First-principles data

Within HSE06, a vacancy on the titanium sublattice in anatase titanium dioxide (net spin 1 μB at charge -1 and 0 μB at charge -2, in a metastable form at charge -2) (remark: one charge is never the lowest (negative U)) is found to have a configuration coordinate displacement ΔQ for the -1/-2 transition of 2.07 amu^½ Å and a ΔR_max between charge states -1 and -2 of 0.17 Å.

Within PBEsol, structurally amorphous Ru72Al18O10 (melt-quenched) (remark: its elements have begun to separate, so it may depend on the cell's size; a learned potential made the glass) is found to have a DOS at E_F of 0.82 states/(eV atom).

Within DD-RSH-CAM, a gold interstitial defect in ordered Ga0.125Al0.875N in Cm, monoclinic (an ordered alloy) (remark: a lower state may be missing; not converged with the cell's size; spin-orbit coupling matters here, and is left out; less sure for a partly filled d or f shell; this method missed its lab check) is found to have a (+1/-1) charge transition level above the VBM of 4.98 eV and a (+1/-1) charge transition level below the CBM of 1.01 eV.

Within PBEsol ΔSCF on r²SCAN+rVV10 geometries, a surface Ga atom (bonded to 3 O, and to Cl of the adsorbate; 0.1 Å above the adsorbate-free surface's top heavy atom; one of 2 alike) beside the adsorbed product of the step TiCl4 → TiCl3* + Cl* on pristine β-Ga2O3(010) (coverage 0.73 per nm²) (remark: its lab check passed, but had no case like this; the surface is metastable, as it has a lower form; the product may have lower forms) is found to have a Ga 2p3/2 CLS relative to the substrate component of 0.08 eV.

Within PBEsol, the band of the O-H stretch of hydrogen-bonded OH bonded to two Hf (one mode per cell) at the reacting site after the step N-H* + SiMe3(NMe2) → N-SiMe3* + HNMe2 on aminated monoclinic HfO2(001) with 3.8 bridging NH2 and 3.8 bridging OH per nm² (1.1 nm² cell) (remark: not checked against measurements; the product may have lower forms) is found to have an IR band intensity per simulation cell (electric field along the surface normal) of 4.5 km/mol.

Within HSE06, magnesium on the silicon site neighboring a fluorine interstitial defect in 4H-silicon carbide (4H polytype, charge 0, spin 1/2, on the quasi-cubic site of Si, about Cs symmetry, nucleus: Si with 4 C at 1.85 to 1.90 Å, 1.85 Å from the atom with the most spin, mean of 2 alike) (remark: the isotropic part lacks core polarization) is found to have a ²⁹Si A-tensor principal component of least magnitude of 27.7 MHz, a median-magnitude eigenvalue of A(²⁹Si) of 28.8 MHz and a largest-magnitude principal value of the ²⁹Si hyperfine tensor of 29.5 MHz.

An O atom (bonded to 2 Ga and 1 Zn; 2.68 Å from the defect) at an O vacancy with one H 2.8 Å away (charge -1; as H on metal; the missing O was bonded to 1 In, 1 Ga and 2 Zn; the metals nearest to the vacant site are Ga at 1.5 Å, In at 1.8 Å, Zn at 2.7 Å, Zn at 2.9 Å and Zn at 3.0 Å) in amorphous InGaZnO_x (In/Ga/Zn molar ratio 3/1/2) was studied in HSE06 on r²SCAN geometries (remark: such values missed their lab check; a learned potential made the glass; it may ionize in a larger cell; metals trap two of the electrons, and in HSE06 such forms are almost never as stable as charge +1), where its ¹⁷O QCC (C_Q) equals 3.57 MHz.

bulk GaP (F-43m) in which Se substitutes for 6.25% of the P (N_Se = 1.5×10²¹ cm⁻³) (periodic array of neutral dopants, at the undoped r2SCAN lattice, no spin-orbit coupling) was studied in HSE06 on r²SCAN geometries (remark: this method missed its lab check), where its calculated electron-induced band gap change in the pristine host (jellium model, equal carrier density) equals -0.061 eV.

Platinum on the boron site in NbB2 (niobium diboride) in P6/mmm, hexagonal was studied in r2SCAN (remark: not checked against measurements; the ideal crystal is unstable in this method), where its solution energy of Pt relative to bulk Pt and bulk B equals 2.03 eV.

Within binary-encounter-Bethe (BEB) theory on G0W0 levels//ωB97X-D3(BJ), gaseous YCl3(NHMe2) (name: trichloro(dimethylamine)yttrium) (remark: not checked against measurements) is found to have a Maxwellian EII rate coefficient at kT_e = 2 eV of 5e-16 m³/s, a Maxwellian EII rate coefficient at kT_e = 3 eV of 4.6e-15 m³/s, a Maxwellian EII rate coefficient at kT_e = 5 eV of 3.2e-14 m³/s and a Maxwellian EII rate coefficient at kT_e = 10 eV of 1.6e-13 m³/s.

Nitrogen on the oxygen site neighboring a vacancy on the oxygen sublattice in ZrSiO4 (zirconium silicate) in I4_1/amd, tetragonal (charge +3, atom: O with 1 N at 1.56 Å, 1 Si at 1.72 Å and 1 Zr at 2.18 Å, 1.6 Å from the defect) was studied in r2SCAN, where its ground-state Bader charge of O equals -1.09 e and its defect-induced change in the Bader charge on oxygen equals 0.39 e.

Within HISS, B on Si's site with added H near the interface of SiO2 on Si0.75Ge0.25(001) strained to Si (3.5 Å into the Si0.75Ge0.25 from interface 1) (remark: one site in one model; not checked against measurements) is found to have a binding energy of H relative to a free H atom (positive if bound), charge state -1 before and after binding of 0.98 eV, a binding energy relative to an isolated H atom (positive if bound) with the Fermi level at the valence band maximum of Si0.75Ge0.25 of 2.41 eV, an energy released on binding a free H atom with the Fermi level in the middle of the Si0.75Ge0.25 band gap of 1.82 eV and an E_b vs. free H atom (E_F = E_c of Si0.75Ge0.25, > 0 if bound) of 1.23 eV.

Within r²SCAN with HSE06 band edges, platinum on the tantalum site in ferroelectric lithium tantalate (remark: such peaks were too low in GaN) is found to have a vertical emission energy for radiative electron capture by the 0 state of 2.91 eV.

Pd diffusion along the Σ11 (113)[1-10] symmetric tilt grain boundary in fcc Ir was studied in r2SCAN (remark: this method missed its lab check), where its energy of Pd in the substitutional position above its ground-state configuration there equals 0.00 eV and its energy of the Pd_Ir–v_Ir pair above the most favourable Pd configuration there equals 1.26 eV.

Within HSE06 on r²SCAN geometries, an O atom (bonded to 1 Ga and 3 Zn at 1.87 to 2.06 Å) in amorphous Ga-Zn oxide (Ga:Zn = 1:2) (defect-free, quenched sample 4) (remark: such values missed their lab check; a learned potential made the glass) is found to have a ¹⁷O QCC (C_Q) of -2.41 MHz.

an intermediate of the gas-phase reaction Hf(CH3O)3Cp + Si(OH)3(Si(OH)3) → Hf(Si(OH)3)(CH3O)2Cp + Si(OH)3(OCH3) (singlet, whose only reacting bonds are the old Hf-O and the new Si-O; second reactant: a molecular model of an oxygen vacancy, which is an Si-Si bond; surface modeled: silica) was studied in ωB97X-D3(BJ), where its ΔS(298 K, 1 bar) relative to separated reactants equals -256.1 J/(mol K), its Hf···O separation in the shorter of the additional bonds joining the reactants equals 2.26 Å, its Hf-O Mayer bond index for the shorter of the additional bonds between the reactant fragments equals 0.48, its d(Hf–O) of the longer extra bond linking the two reactants equals 2.35 Å, its MBO(Hf–O) for the longer additional inter-reactant bond equals 0.37 and its q_Hirshfeld (first reactant fragment) equals 0.12 e.

Within PBEsol (partly with r²SCAN force constants) + T-matrix and Boltzmann transport, F on Te's site in ZnTe in F-43m (charge +1, F relaxed off the site, no free-carrier scattering, 1e20 defects/cm³) (remark: the same calculation in r2SCAN missed its lab check on dopants that give free carriers; the defect's scattering is probably a little low) is found to have a lattice thermal conductivity κ_L at 300 K including only the force-constant perturbation of the defect of 6.57 W/(m K).

a perfect crystal of fcc Cu (pulled normal to (-1-15) at 0 K with the lateral lattice held and no shear, in its smallest cell, which allows no slip, tension positive) was studied in RPBE, where its tensile stress at 33.75% strain equals 18.7 GPa, its tensile stress at 34.5% strain equals 18.7 GPa, its tensile stress at 36% strain equals 18.7 GPa, its tensile stress at 39% strain equals 18.4 GPa and its tensile stress at 42% strain equals 18.1 GPa.

Within r2SCAN, arsenic on the nitrogen site neighboring arsenic on the nitrogen site in alpha-gallium nitride (net spin 1 μB at charge +1 and 0 μB at charge 0) (remark: such barriers missed their lab check, and real ones can be far lower) is found to have a classical barrier for electron capture at charge state +1 (configuration-coordinate diagram) of 0.37 eV, a Marcus electron-capture barrier, q = +1 of 0.58 eV, a classical barrier for hole capture at charge state 0 (configuration-coordinate diagram) of 0.08 eV and a Marcus barrier for hole capture in charge state 0 of 0.04 eV.

Within r²SCAN+rVV10 on rescaled rev-vdW-DF2 geometries, outward diffusion of F at the W(110) surface (the most weakly bound atom of an adsorbed layer of 10.5 F atoms/nm² (6 per cell), with the others left on the surface, from its most stable site up to 2.15 Å deep to that on the surface) (remark: not checked against measurements; the saddle leads to a state with another adatom moved) is found to have an overall energy barrier without zero-point correction of 0.12 eV.

Within HISS, mercury on the aluminum site in α-alumina in R-3c, rhombohedral (net spin 1 μB at charge 0 and 0 μB at charge -1) (remark: such barriers missed their lab check, and real ones can be far lower) is found to have a Marcus barrier for hole capture in charge state -1 of 0.14 eV.

Within rev-vdW-DF2, a Si adatom on bare RuAl(110) is found to have a closest Ru separation at the diffusion saddle point (lowest-barrier hop) of 2.24 Å, a height above the topmost atom of the clean surface at the saddle point of the lowest-barrier hop of 1.96 Å, a net Bader charge at the saddle point of the lowest-energy hopping path of 0.24 e and an unsigned Hirshfeld spin moment of the adatom in the transition state for the easiest hop of 0.00 μB.

An N atom (bonded to H and 2 C, and to Ru of the surface) of intact adsorbed HNEt2 on bare (0001)-oriented ruthenium surface (coverage 0.99 per nm²) was studied in PBEsol ΔSCF on r²SCAN+rVV10 geometries (remark: not checked against measurements), where its core-level N 1s binding-energy shift (relative to N bonded to H and 2 C in gaseous HNEt2, after adding the adsorbate-free surface's work function) equals 0.29 eV.

The reaction Si-O + H2 → Si-H + H-O of one molecule with one Si-O bond in normal-density SiO2 continuous random network generated by bond switching (at one 1.61 Å bond picked as typical, with the attacked Si bonded to 4 O, and the leaving O to 2 Si at an angle of 146° to the bond) was studied in r²SCAN+rVV10 (remark: the glass is a bond-switching model), where its zero-point energy correction to the pre-reaction complex energy (relative to the free gas and the empty glass) equals 0.11 eV, its ZPE of the transition state minus that of the free gas and the empty glass equals 0.13 eV and its zero-point energy correction to the reaction energy (relative to the free gas and the empty glass) equals 0.25 eV.

Within r2SCAN, an O atom (bonded to 1 Ga and 2 Zn; 2.83 Å from the defect) at interstitial H (charge -1; as H on metal; nearest metals Zn at 1.6 Å, Zn at 1.8 Å, Ga at 3.1 Å, Ga at 3.1 Å and Zn at 3.3 Å) in amorphous gallium zinc oxide with an atomic Ga:Zn ratio of 1:1 (remark: such values missed their lab check; a learned potential made the glass; usually not the lowest form at this charge) is found to have a ¹⁷O QCC (C_Q) of 4.50 MHz and a η (EFG) of 0.48.

Within HSE06 (partly with r²SCAN force constants) + T-matrix and Boltzmann transport, interstitial Mg in wurtzite ZnO in P63mc (charge +2, no free-carrier scattering, 1e20 defects/cm³, averaged over directions) (remark: the same calculation in r2SCAN missed its lab check on dopants that give free carriers; the defect's scattering is probably a little low; rough, as an atom is too loosely held to be harmonic) is found to have a lattice thermal conductivity at 300 K with defect scattering from force-constant changes only (defect mass neglected) of 29.2 W/(m K).

An O atom (neighbours Zn at 2.01 Å (which has 4 O), In at 2.10 Å (4 O), In at 2.23 Å (5 O), In at 2.28 Å (6 O)) in amorphous InGaZnO_x (In/Ga/Zn molar ratio 2/1/2) (defect-free, quenched sample 6, 1 eV broadening, energy scale calibrated to ZnO's measured peak) was studied in r²SCAN with a full core hole (remark: not checked against measurements; a learned potential made the glass), where its peak absorption cross section at the oxygen K edge (1st peak out of 3) equals 1.08 Mb, its O K-edge XAS intensity at the top of peak 2 of 3 (as a cross section) equals 0.76 Mb and its O K-edge absorption cross section at the 3rd of 3 peaks equals 0.50 Mb.

Within rev-vdW-DF2, an ordered monolayer of the thiol C6H6S (R-SH → RS* + ½ H2, R = phenyl) on bare (110)-oriented molybdenum surface (4.09 molecules per nm², 2 per cell) (remark: this kind of calculation missed its lab check; a ring has leant over, and binds through its carbons) is found to have a molecular layer thickness, taken as the vertical distance from the uncoated surface's top atom to the layer's top atom, H not counted of 5.1 Å.

The etch step (*N)2(*NH)Si(OH) + H2O(g) + H2O(g) → (*N)2Si(OH)2···*NH2 + H2O(g) (H2O adding across the Si-N back bond (to *NH), with a second H2O as the proton's relay) on a-Si3N4 (NH2 areal density = 4.3 nm⁻², NH areal density = 4.3 nm⁻²) (at the Si that starts bonded to O at 1.64, N at 1.71, N at 1.79 and N at 1.86 Å, 1.16 nm² cell) was studied in rev-vdW-DF2//r²SCAN+rVV10 (remark: not checked against measurements; one patch of a glass that a learned potential made; one site of one small amorphous model; the surface is metastable, as it has a lower form), where its coadsorption energy E_coads of both reactant molecules (negative = bound) equals -1.32 eV.

Within ωB97M-V/SMD//B3LYP-D4, the second transition state in the aqueous cleavage of the Ge-Ge bond of Ge(OH)3-GeH3 (a cluster model of germanium) by water (helped by H3PO4) (3 further explicit waters, etchant at 1 mol/L, associative path; at this point: Ge-O forms and H transfer) is found to have a Wiberg bond index of the Ge–Ge bond to the leaving group of 0.89, an IAO atomic charge at the Ge centre of 1.31 e, an IAO charge q(Ge) of the leaving atom of 0.26 e and a Wiberg index of the developing Ge···O bond of 0.42.

Within r2SCAN, interstitial Pd at the perfect 60° dislocation in Si (silicon) in Fd-3m, cubic (Burgers vector 1/2⟨110⟩, line along ⟨110⟩, glide plane (111), core structure: glide set, with a 5/7 ring and its core atoms paired along the line, one defect per 15.4 Å of line) (remark: this method missed its lab check) is found to have a defect–dislocation interaction energy, attraction counted as positive, Fermi energy 0.21 eV above the valence band edge of 0.98 eV and a defect–dislocation interaction energy, attraction counted as positive, Fermi energy 0.34 eV above the valence band edge of 0.98 eV.

Within binary-encounter-Bethe (BEB) theory on G0W0 levels//ωB97X-D3(BJ), gaseous IrCp(N2) (name: (cyclopentadienyl)(dinitrogen)iridium) (remark: not checked against measurements) is found to have a total EI cross section (50 eV) of 22.4 Å², a total EI cross section (70 eV) of 23.3 Å², a total EI cross section (100 eV) of 22.6 Å², a total EI cross section (200 eV) of 17.9 Å², a total EI cross section (500 eV) of 10.6 Å² and a total EI cross section (1000 eV) of 6.41 Å².